DFT results

| crystal | symmetry | case | theory | remark | result |
|---|---|---|---|---|---|
| Nb2N | P-31m | H trapped at a vacancy of N, the lowest of the inequivalent N sites, H next to 6 Nb | DFT (r2SCAN) | - | ħω_min of the three H normal modes (frozen host) 96 meV; second-lowest of the three local vibrational mode energies of H (host atoms fixed) 106 meV; highest of the three localised-mode energies of hydrogen (frozen host) 106 meV |
| InP (F-43m) with Mg on 3.12% of the In sites (6.1×10²⁰ cm⁻³) | - | periodic array of neutral dopants, at the undoped r2SCAN+rVV10 lattice, no spin-orbit coupling | TASK on r2SCAN geometries | the same calculation in HSE06 missed its lab check | calculated band gap change of the undoped host at the same hole concentration in a jellium background 0.015 eV; shift of the absorption edge to higher energy in the dopant-free host with the same number of holes in jellium 0.343 eV; optical effective mass of the undoped host with the same number of holes in a jellium background 0.500 m_0; unscreened free-carrier plasma energy of the dopant-free host under p-type jellium doping to the same carrier concentration 1.30 eV |
| α-quartz SiO2 | P3221 | C on O's site next to Ga on Si's site, charge -1, spin 1, about C1 symmetry, nucleus: O with 2 Si at 1.61 to 1.62 Å, 3.1 Å from the atom with the most spin | DD-PBE0 on HSE06 geometries | - | isotropic ¹⁷O hyperfine constant A_iso -2.97 MHz; anisotropic part b of the ¹⁷O hyperfine interaction (A∥ = a_iso + 2b) -1.36 MHz; e²qQ/h for ¹⁷O -5.65 MHz; site spin magnetisation (Voronoi-cell integration) 0.020 electrons |
| 2H-aluminum nitride | - | C_i center, net spin moment: 1 μB for charge -1, 0 μB for charge -2, metastable defect configuration for charge -2 | DD-r2SCAN | such values missed their lab check | Franck–Condon shift dFC in charge state -1, from the geometry of charge state -2 1.06 eV; S (q = -1, from the q = -2 geometry) 29; ħΩ (charge -1, -1/-2 configuration coordinate) 32 meV; Franck–Condon shift dFC in charge state -2, from the geometry of charge state -1 1.14 eV; S (q = -2, from the q = -1 geometry) 18; ħΩ (charge -2, -1/-2 configuration coordinate) 58 meV |
| ruthenium aluminide | Pm-3m | (110)[001] shear test under a steady hydrostatic tensile preload of 2 GPa, otherwise free to deform, stress and strain zeroed after preloading | DFT (r2SCAN) | run without spin, though a magnetic state lies lower at the highest stress | enthalpy change on shearing to 1.4% strain at constant pressure 1.1 meV per atom; enthalpy change on shearing to 3.5% strain at constant pressure 6.6 meV per atom; enthalpy change on shearing to 7% strain at constant pressure 26.0 meV per atom; enthalpy change on shearing to 10.5% strain at constant pressure 57.0 meV per atom; enthalpy change on shearing to 14% strain at constant pressure 97.3 meV per atom; enthalpy change on shearing to 17.5% strain at constant pressure 144.3 meV per atom |
| a-Ta2O5 slab with 4.7 surface OH per nm² | - | reaction O-H* + Ru(dmbd)(CO)3 → O-Ru(CO)3(dmbd·H)* (Ru(dmbd)(CO)3 = tricarbonyl(2,3-dimethylbutadiene)ruthenium), lateral cell area: 1.27 nm² | HSE06-D3(BJ)//r2SCAN+rVV10 | r2SCAN+rVV10 missed its lab check on barriers; a lower path may exist; one patch of a glass that a learned potential made; the slab has a lower form | activation barrier from the adsorbed state 0.95 eV; transition-state energy relative to the separated reactants -0.39 eV |
| monoanion [TaO(H3SiO4)(OH)3(H2O)]⁻ in water solution | - | distorted octahedral, singlet, ligand bound by 1 O, protonated at O ×3; ligand, in any protonation state: silicate | ωB97M-V/SMD//B3LYP-D4 with no outer waters | - | Ta–O(ligand) Wiberg bond index 0.63; WBI(Ta–O_oxo) 1.64; WBI_min(Ta–OH) 0.59; maximum Ta–OH Wiberg bond index 0.77; Wiberg index of the tantalum–water bond 0.17 |
| an isolated pair of neutral Fe and Pb atoms | - | lowest electronic state found, relative to the separate atoms | scalar-relativistic LDA | not checked against measurements | energy relative to the separated atoms at R = 0.35 Å 7623.2 eV; energy relative to the separated atoms at R = 0.4 Å 5201.4 eV; energy relative to the separated atoms at R = 0.45 Å 3676.1 eV; energy relative to the separated atoms at R = 0.5 Å 2659.9 eV; energy relative to the separated atoms at R = 0.6 Å 1427.1 eV; energy relative to the separated atoms at R = 0.7 Å 795.7 eV |
| layered hexagonal AlN doped with 50 cat% In, held flat | - | fully relaxed Al24In24N48 supercell, one special quasi-random structure | DFT (LDA) | not checked against measurements | a-axis lattice constant 3.478 Å; lattice constant c 4.577 Å |
| gaseous LaCl2(NMe2)⁻ | - | doublet, anion of: dichloro(dimethylamido)lanthanum | ωB97X-D3(BJ) | - | La(center)–Cl(ligand) distance 2.690 Å; interatomic distance d(La-N) 2.294 Å; Cl-La-Cl bond angle 119 degrees; angle subtended at La by Cl and N 108 degrees |
| aqueous cleavage of the Si-N bond of Si(NH2)2-NH in the ring Si(NH2)2NH(SiH2NH)2 (a cluster model of silicon nitride) by water | - | pure water, 3 explicit water molecules added, via the associative pathway | r2SCAN-D4/SMD//B3LYP-D4 | this method missed its lab check; the change with temperature is unreliable; ωB97M-V's Si-N barriers are far below those from measured etch rates | decadic logarithm of the Eyring–Polanyi rate per bond in s⁻¹ at 80 °C in neat water 1.5; decadic logarithm of the Eyring–Polanyi rate per bond in s⁻¹ at 160 °C in neat water 2.0 |
| α-AlF3 | R-3c | - | rev-vdW-DF2 | - | minimum Al-F distance 1.818 Å; minimum F-F distance 2.571 Å |